Calculated properties

gas-phase reaction W(C6H6)(CO)3 → W(CO)3 + C6H6; PBE0-D3(BJ); W-C bond length to the leaving ligand in the reactant: 2.327 Å; total Mayer-Wiberg bond order to the leaving ligand: 1.62; Bader charge of the leaving ligand in the reactant: -0.27 e; unrelaxed electronic dissociation energy: 357 kJ/mol
gas-phase reaction WPhCl5 → WCl5 + Ph; PBE0-D3(BJ); W-C bond length to the leaving ligand in the reactant: 2.135 Å; total Mayer-Wiberg bond order to the leaving ligand: 0.81; inverse compliance constant of the breaking bond: 194 N/m; Bader charge of the leaving ligand in the reactant: -0.24 e; unrelaxed electronic dissociation energy: 257 kJ/mol
gas-phase reaction W(iPr)F5 → WF5 + iPr; PBE0-D3(BJ); W-C bond length to the leaving ligand in the reactant: 2.126 Å; total Mayer-Wiberg bond order to the leaving ligand: 0.85; inverse compliance constant of the breaking bond: 196 N/m; Bader charge of the leaving ligand in the reactant: -0.11 e; unrelaxed electronic dissociation energy: 284 kJ/mol